Computed values

Q: What does r²SCAN give for monoclinic Cu2Au4Zn5 (P2/m, No. 10)?
A: The Cu 3d projected DOS at the Fermi level (states/eV per Cu atom) is 0.079, the Au 5d projected DOS at the Fermi level (states/eV per Au atom) is 0.074 and the Zn 3d projected DOS at the Fermi level (states/eV per Zn atom) is 0.004.